Calculated properties

r2SCAN+rVV10 predicts that TcCCl7 (P-1) has a computed Eg (direct) of 1.61 eV.
r2SCANh predicts that MgBeSe2 (I-42d) has a computed Eg (direct) of 3.79 eV, a bandgap calculated with spin–orbit coupling (SOC) of 3.67 eV, a theoretical density of 3.72 g/cm3 and an E_hull (compound itself excluded from the hull) of 45 meV atom⁻¹.
HSE06 gives anhydrous carnotite (KUVO6) a computed Eg (direct) of 3.84 eV.
r2SCAN+U+rVV10 gives Co(H2PO2)Cl·H2O (Pbca) a computed Eg (direct) of 3.70 eV.
HSE06 predicts that BeSe (P63/mmc) has a computed Eg (direct) of 3.27 eV. Experimentally, BeSe (zincblende, F-43m) has a smallest direct gap of 5.5 eV (direct gap at zone centre).
HSE06 predicts that Mg5Be7As8 (P-42m) has a computed Eg (direct) of 1.67 eV.
r2SCAN+rVV10 gives HgNbSe3 (P1) a computed Eg (direct) of 0.13 eV.
r2SCAN+rVV10 predicts that Zn2TeS (P-4m2) has a computed Eg (direct) of 1.39 eV.